Computed values

crystal; case; theory; remark; N solution energy E_sol (NH₃ as source, H₂O as by-product) [eV per N]
unsupported (001) nanosheet comprising 6 cationic layers of m-Hf₀.₅Zr₀.₅O₂ (P21/c); Hf and Zr in alternate planes, 2×1 cell, bare, doped with 2 N for O and 1 O vacancy per 53 Å² cell, dopants in the middle layers; one-shot HSE06 on r²SCAN+rVV10 orbitals and geometries; "not checked against measurements; the doped film is only metastable"; 2.989